Compound; Symmetry; Case; Functional; Remark; Ionization energy [eV]; experimental value
monoclinic SnPtS2Se2; P2/m; nanosheet, 1 layer; r²SCAN+D3(BJ); -; 6.3; -
Ge3Si; R3m; (11-20) surface, 9.9 Å film, hydrogen-capped; LDA; -; 4.5; -
trigonal GaAl2P3; P3m1; (11-20) slab, 3.9 Å film; GGA-PBE; -; 5.9; -
In4TeSeS2; -; neutral Te-on-S antisite (site 1 of 2) in a sheet, 32-atom cell; HSE06@PBE; doubtful; 6.3; -
monoclinic Al2In2BP5; Cm; (010) slab, 3.8 Å film; GGA-PBE; -; 5.7; -
rhombohedral lithium metaniobate; R3c; (11-20) slab, 7.7 Å film; PBE0@PBE; -; 8.7; -
rhombohedral GeSnSSe; R3m; (11-20) slab, 4.0 Å film; GGA-PBEsol; -; 4.9; -
silicon(IV) selenide; -; nanosheet; GGA-PBEsol; -; 6.0; -
zinc-blende SiGe; F-43m; (110) slab, 9.8 Å film, hydrogen-capped; PW91; -; 4.6; -
pyrite-type CdS2; Pa-3; (001) slab, 12.6 Å film; GGA-PBE; -; 5.0; -
β-cristobalite SiO2; I-42d; (110) surface, 5.3 Å film; PBE0@PBE; -; 9.1; SiO2 (amorphous): ionisation energy = 9.4 eV
monoclinic B2NAs; Cm; (010) slab, 4.2 Å film; GGA-PBE; -; 4.7; -
wurtzite gallium monophosphide; -; (10-10) slab, 6.6 Å film; GGA-PBE; -; 5.3; GaP (F-43m): ionisation energy = 5.86 eV
tetragonal YScN2; P4/mmm; (110) slab, 11.7 Å film; HSE; -; 3.7; -
WMoS4; -; In substituting for W in a sheet, 1 in 6; HSE; -; 6.1; -
trigonal GaAl2PAs2; P3m1; (11-20) slab, 7.9 Å film; r²SCAN; -; 5.6; -